## K2CeSnSe4 (P2/m)
r2SCAN+rVV10 results
hole effective mass at 5° from the a axis: 0.61 m_0
hole effective mass along the b axis: 2.8 m_0
hole eff. mass (5° from ab-plane normal): 10 m_0

## orthorhombic FrSe₃TbZn (#63)
r2SCAN+rVV10 results
hole mass along the a-axis: 0.27 m_0
effective mass of holes in the c direction: 2.2 m_0
hole effective mass along the b axis: 5.5 m_0

## CsPt(HF2)F4 (C2)
DFT-r2SCAN results
valence-band hole effective mass at an angle of 20° to c: 11 m_0
hole effective mass along a direction 9° from [101]: 19 m_0
hole effective mass along the b axis: 27 m_0

## orthorhombic AuRbSe₂ (#63)
r2SCAN+rVV10 results
effective mass of holes in the c direction: 0.84 m_0
hole effective mass along the b axis: 1.7 m_0
hole mass along the a-axis: 3.9 m_0

## TiC5H5Cl3 (P21/m)
r2SCAN+rVV10 results
hole effective mass at 16° from the a axis: 1.9 m_0
hole eff. mass (16° from ab-plane normal): 9.3 m_0
hole effective mass along the b axis: 49 m_0

## C18H26N2O10P2 (P-1)
r2SCAN+rVV10 results
effective mass of holes at 2° to the b-axis: 3.1 m_0
hole effective mass along a direction 19° from [101̄]: 38 m_0

## RuAsSe (P21)
DFT-r2SCAN results
hole effective mass at 14° from the a axis: 0.61 m_0
hole effective mass along the b axis: 1.6 m_0
hole eff. mass (14° from ab-plane normal): 4.5 m_0

## trigonal Sb₄Se₇Sn (#164)
r2SCAN+rVV10 results
mh* (ab plane): 0.33 m_0
effective mass of holes in the c direction: 0.24 m_0

## rhombohedral Ca₂ILiO₆ (#148)
DFT-r2SCAN results
mh* (ab plane): 2.8 m_0
effective mass of holes in the c direction: 4.2 m_0

## monoclinic C₁₄H₁₈N₂O₅Zn (#15)
r2SCAN+rVV10 results
effective mass of holes in the c direction: 1.0 m_0

## tetragonal Gd₂MoO₆ (#142)
DFT-r2SCAN results
mh* (ab plane): 1.6 m_0

## PbMn2SnO8 (Cmmm)
r2SCAN+U results
hole effective mass along the b axis: 1.8 m_0
effective mass of holes in the c direction: 2.0 m_0
hole mass along the a-axis: 2.0 m_0